Calculated properties

Within B3LYP-D4/C-PCM, the first intermediate in the aqueous oxidation of the Si-P bond of SiH2(OH)-PH2 (a cluster model of phosphorus-doped silicon) by H2SO5 (3 further explicit waters, etchant at 1 mol/L, its parts already together, multistep oxidation; at this point: with the bond whole after the oxidant has split) is found to have a length of the Si–P bond to the leaving group of 2.314 Å.